Simulation summary

Crystal & Symmetry & Case & Theory & Result \\
\hline
Al1 As4 Ga5 Sb2 & P3m1, trigonal & +2.4% equibiaxial strain in (0001) & DFT (PBEsol) & energy difference ΔE with respect to the unstrained lattice 11.64 meV/atom; average in-plane stress (σ$_{xx}$ + σ$_{yy}$)/2 (tensile > 0) 3.133 GPa \\
ordered Hf$_{1.5}$Ti$_{0.5}$CS & P$\bar{3}$m1, trigonal & ordered, space group P$\bar{3}$m1, 5% unlike pairs & PET-MAD-S 1.6 (machine-learned potential) & volume 14.3 Å3/atom \\
C4 Cl3 Co1 Ge1 O4 & R3, rhombohedral & - & optB88-vdW & computed VBM–CBM gap 2.75 eV \\
O1 Sc2 Y2 & P4/mmm, tetragonal & - & DFT (PBEsol) & DOS within ~0.2 eV of E$_{F}$ 1.071 states/eV per atom; polycrystalline shear modulus in the Voigt-Reuss-Hill approximation 47.24 GPa; E$_{Hill}$ 117.3 GPa; elastic modulus C$_{11}$ 109.5 GPa; elastic modulus C$_{12}$ 40.48 GPa; elastic modulus C$_{13}$ 61.73 GPa \\
Cd6 S5 Se1 & R3m, rhombohedral & at 1 GPa & hybrid DFT (HSE06) & computed VBM–CBM gap 1.78 eV \\
Y4PtGa3 & Imm2 & - & hybrid DFT (HSE06) & DOS within ~0.2 eV of E$_{F}$ 0.451 states/eV per atom \\
Hf4Ag3PdCu4 & Cmmm & - & PET-MAD-S 1.6 (machine-learned potential) & formation energy -0.15 eV atom⁻¹ \\
C$_{8}$H$_{4}$N$_{2}$Se$_{2}$ & P2$_{1}$/c, monoclinic & at 1 GPa & optB88-vdW & computed VBM–CBM gap 2.73 eV \\